Calculated properties

hydroxylated α-cristobalite SiO$_{2}$(101) (single silanols, 4.9 OH/nm²), band of the antisymmetric Si-O stretch of O bonded to two Si (one mode per cell) at the reacting site before the step O-SiMe3* + AlMe3 → O-AlMe2* + SiMe4 (earlier: SiMe3(NMe2) binds at O-H and loses NMe2 as HNMe2), cell area 1.6 nm² by PBEsol (remark: not checked against measurements) => IR intensity per cell with the field normal to the surface 350 km/mol